Within r2SCAN+SOC, SrAgScSe3 (space group C2/m) is found to have a spin splitting of the valence band of 0.00 meV, a spin-splitting coefficient α_VB of 0.00 eV Å, a spin splitting Δ_CB of 0.00 meV and a linear spin-splitting coefficient of the conduction band of 0.00 eV Å.
Within r2SCAN+SOC, K2Si2O5 (space group Cc) is found to have a spin splitting of the valence band of 0.00 meV and a spin splitting Δ_CB of 0.00 meV.
C7H8N2O3S (space group P-1) was studied in r2SCAN+SOC, where its spin splitting of the valence band equals 0.00 meV, its spin-splitting coefficient α_VB equals 0.00 eV Å, its spin splitting Δ_CB equals 0.00 meV and its linear spin-splitting coefficient of the conduction band equals 0.00 eV Å.
alpha-Bi2B8O15 was studied in r2SCAN+SOC, where its spin splitting of the valence band equals 0.00 meV and its spin splitting Δ_CB equals 12 meV.